DFT results

compound	symmetry	theory	remark	cell volume per atom [Å³/atom]
CrMnAs2	Pmc21	DFT-PBE	doubtful: it relaxed to a cell whose proportions differ from the given one's by over 8%	17
SrPd2BiP	I4mm	DFT-r2SCAN	-	22
LiTlSnAs2	P-4m2	DFT-PBE	-	30
Gd3PtGe2	Pnma	PBE+U	-	24